First-principles data

Calculations on tetragonal SiB20P20 [I41md] with r²SCAN yield a volume of 12 Å³/atom.
Calculations on Be2GeON2 [Cc] with r²SCAN yield a density of 4.38 g/cm³, an energy above competing phases of 130 meV/atom and a cohesive energy of 5.35 eV/atom.
With r²SCAN, we obtain for CrTaN2 [R-3m] a density of 11.04 g/cm³, an energy above competing phases of 237 meV/atom, a cohesive energy of 6.13 eV/atom and a states at Fermi level of 0.39 per eV per atom.
With r²SCAN, we obtain for monoclinic W9Si34 [C2/m] (without spin polarization) a volume of 16 Å³/atom.
Calculations on fcc magnesium metal with r²SCAN yield an energy of formation of 0.0 eV/atom.
With r²SCAN+rVV10, we obtain for hexagonal TaCo2As3 [P-6m2] a density of 9.54 g/cm³, an energy above competing phases of 358 meV/atom, a cohesive energy of 4.62 eV/atom and a states at Fermi level of 0.74 per eV per atom.
With r²SCAN+U, we obtain for trigonal LaMnHfO5 [P31m] a density of 7.21 g/cm³ and an energy above competing phases of 33 meV/atom.
With r²SCAN, we obtain for the (201) surface plane of orthorhombic LuMnSi [Pnma] a work function of 3.7 eV.
With r²SCAN+U, we obtain for hexagonal Cu5MnGa6O13 [P-6m2] a net moment of 0.0 μB/atom.
Calculations on monoclinic LaMg2MnGaP4 [Cm] with r²SCAN+rVV10 yield a density of 3.62 g/cm³, an energy above competing phases of 105 meV/atom and a cohesive energy of 4.00 eV/atom.
With r²SCAN, we obtain for the (102) surface plane of tetragonal La2ZnO2 [I4/mmm] a surface energy of 0.5 J/m2.
With a learned potential, on a structure that the potential relaxed and DFT didn't, we obtain for monoclinic molybdenum(V) oxide [C2/c] a volume by a learned potential, on a structure that it relaxed and DFT didn't of 11.63 Å³ per atom, a formation energy by a learned potential, on a structure that it relaxed and DFT didn't of -1.953 eV per atom and an energy above rivals by a learned potential, on a structure that it relaxed and DFT didn't of 36 meV per atom.
With r²SCAN+rVV10, we obtain for Bi2MnSnS6 [Pc] an energy of formation of -0.6 eV/atom.
With r²SCAN, we obtain for L12 NbRh3 an energy given off on taking up solid S of 1.02 eV per S atom and a mass that the first step takes up as S of 34.7 %.
Calculations on NaCaCd2GeBi [P21/m] with r²SCAN yield a bulk modulus of 43 GPa.
Calculations on rhombohedral diindium triselenide [R3m] with a fit to the RPA's screening (on r²SCAN's bands) yield an inverse range of the screening of 1.18 Å⁻¹.
With r²SCAN+rVV10, we obtain for triclinic Zn3O2Te [P1] a density of 5.65 g/cm³, an energy above competing phases of 71 meV/atom, a cohesive energy of 3.43 eV/atom and a states at Fermi level of 0.09 per eV per atom.
Calculations on CuWO3 [P2/c] with r²SCAN yield a net moment of 0.0 μB/atom.
With HSE, we obtain for CoF2 [Pbcn] a computed band gap of 5.0 eV.
Calculations on rhombohedral Ti2V4CoAl3 [R-3m] with GGA-PBEsol yield a volume of 14 Å³/atom.
With r²SCAN, we obtain for orthorhombic Zn3InAlN4 [Pbca] an energy of formation of -0.4 eV/atom.
With r²SCAN, we obtain for MnGeSi2N5 [P-1] a largest atomic moment of 3.16 μB, a magnetisation of 0.00 T and a lead of parallel spins over the best other order of -123 meV per magnetic atom.
With r²SCAN, we obtain for tetragonal NdCoSb2 [P4/nmm] a density of 7.83 g/cm³, an energy above competing phases of 87 meV/atom and a states at Fermi level of 0.39 per eV per atom.
With r²SCAN, we obtain for Na2Ga2Te3 [C2/m] a density of 4.49 g/cm³, an energy above competing phases of -32 meV/atom and a cohesive energy of 2.86 eV/atom.
With r²SCAN, we obtain for monoclinic CrGa4Ge [C2/m] a density of 6.09 g/cm³, an energy above competing phases of 66 meV/atom, a cohesive energy of 3.14 eV/atom and a states at Fermi level of 0.15 per eV per atom.
With r²SCAN, we obtain for tetragonal Hf2CuSi3 [P-4m2] an energy of formation of -0.4 eV/atom.
With a test of r²SCAN+U's magnetic order (no splitting calculated), we obtain for orthorhombic MnVO4 [Imma] a mean altermagnetic splitting in HSE06 of 0.000 eV.
With r²SCAN, we obtain for trigonal Ba3NiPd5 [P-3m1] a volume of 21 Å³/atom.
With r²SCAN, we obtain for the (20-23) surface plane of hexagonal ScTiFe3Si [P63mc] a surface energy of 2.4 J/m2.
With r²SCAN, we obtain for Mg8Fe2O11 [P-1] a gain of the lowest order found, collinear or not, over the try's own of 0.0 meV per magnetic atom, a gain of a non-collinear order with the crystal held of 0.0 meV per magnetic atom, a gain of a non-collinear order over the lowest collinear one of 0.0 meV per magnetic atom, a gain of a non-coplanar order over the lowest flat or collinear one of 0.0 meV per magnetic atom, a lead of the lowest order, collinear or not, over parallel spins of 2 meV per magnetic atom and a magnetisation with spins free to turn of 0.00 T.
Calculations on NaMg2AlS4 [I-4] with HSE yield a computed least direct gap of 4.30 eV.
Calculations on rhombohedral Ni3IrO6 [R3] with r²SCAN yield an energy of formation of -1.0 eV/atom.